Computed values

formula  symmetry  system  theory  remark  result
TaMo2B2  #127  substitutional aluminum impurity at the boron site, 1 of 12 replaced  r2SCAN meta-GGA  -  average DOS within approximately ±0.4 eV of the Fermi level 0.408 states/eV per atom
RuRhCo  #156  substitutional zinc impurity at the rhodium site, 1 of 9 replaced  r2SCAN meta-GGA  -  average DOS within approximately ±0.4 eV of the Fermi level 1.137 states/eV per atom; spin polarisation of the electronic states near the Fermi level -13.54 %; highest spin moment of any atom 2.004 μ_B
L21 Rh2NiSn  -  substitutional palladium impurity at the rhodium site, 1 of 16 replaced  r2SCAN meta-GGA  doubtful: the cells may be in different spin or electronic states, so their differences needn't come from the stated change  average DOS within approximately ±0.4 eV of the Fermi level 0.748 states/eV per atom; net spin magnetization integrated over the cell 9.458 μ_B; highest spin moment of any atom 0.960 μ_B
HfZr3S8  #8  -  HSE06+D3(BJ)  doubtful: it includes the strain energy of another functional's geometry  energy relative to the composition-weighted average of ZrS2 and HfS2 in their P63mc forms 0.615 meV atom⁻¹
MgTi2C  P63/mmc  -  r2SCAN meta-GGA  -  a-axis lattice constant 3.092 Å; unit-cell parameter c 14.93 Å; crystallographic density D_x 3.547 g/cm3; mean nearest-neighbour distance 2.355 Å; separation of the closest pair of atoms 2.109 Å
ZnAl  P4/nmm  -  optB88-vdW  doubtful: it includes the strain energy of another functional's geometry  formation energy per atom 0.04 eV/atom
Mg2In7  P-31m  -  PET-OMat-S (machine-learned potential)  -  atomic volume 26.0 Å^3/atom
MgAl2Se4  #166  2D sheet, 2 ML  r2SCAN+D3(BJ)  -  m_e* 0.18 m_e
W2S2SeTe  #8  -  GLLB-SC  doubtful  m_e* 0.51 m_e
Ti3W  #63  neutral tungsten on the titanium site (14-fold site), W-rich limit, 32-atom supercell  r2SCAN meta-GGA  -  formation energy E_f 0.26 eV
LaRhIn2  Cmcm  Fe substituting for Rh, 1 in 8  GGA-PBEsol  -  average DOS within approximately ±0.4 eV of the Fermi level 0.476 states/eV per atom
La2Lu4IrTe2  #38  -  GGA-PBEsol  -  formation energy per atom -0.73 eV/atom
Ni5Pt4  I4/mmm  -  GGA-PBEsol  -  total magnetic moment per atom 0.51 μB per atom
ThCo9Si2  #141  neutral silicon-site vacancy, 24-atom simulation cell, with respect to the elemental phases  PET-OMat-S (machine-learned potential)  -  formation energy E_f 3.22 eV
HfPt7  #139  (100) surface, 5.9 Å thick  r2SCAN+SOC  doubtful: it includes the strain energy of another functional's geometry  E_surf 2.24 J m-2
BaBrI  #189  -  HSE06 hybrid DFT  -  atomic volume 37.7 Å^3/atom
TiNi3Al6  Amm2  -  MACE-MPA-0 (machine-learned potential)  -  G_VRH 40.26 GPa; Young's modulus (Voigt–Reuss–Hill average) 109.2 GPa; maximum zone-centre vibrational frequency of the computational cell 350.9 cm⁻¹; Hill-averaged Poisson ratio 0.356; polycrystalline longitudinal sound velocity 6.196 km s⁻¹; polycrystalline shear wave velocity 2.931 km s⁻¹
Y3CBi  P4/mbm  -  PET-OMAD-S (machine-learned potential)  doubtful  formation energy per atom -0.66 eV/atom
HfTiS2Se2  Pm  sheet, 2 layers  DFT-LDA  doubtful  E_vac − E_F 5.82 eV
SrHN  #107  (110) surface, 7.9 Å thick  HISS  doubtful: it includes the strain energy of another functional's geometry  E_surf 0.24 J m-2
NdAlSiGe  #156  -  PBEsol+SOC  -  total magnetic moment per atom 0.86 μB per atom
In4TaNb3O16  #5  -  r2SCAN meta-GGA  -  crystallographic density D_x 6.682 g/cm3; mean nearest-neighbour distance 1.958 Å; a-axis lattice constant 9.687 Å; cell parameter along the b axis 11.60 Å; unit-cell parameter c 7.082 Å; conventional unit-cell parameter β 132.8 °
Ru2Co2CuAl5  #123  (101) surface, 11.6 Å thick  r2SCAN+rVV10  doubtful  spin polarisation of the electronic states near the Fermi level -8.86 %
Ta2CS2  C2/m  -  r2SCAN+D3(BJ)  -  atomic volume 15.9 Å^3/atom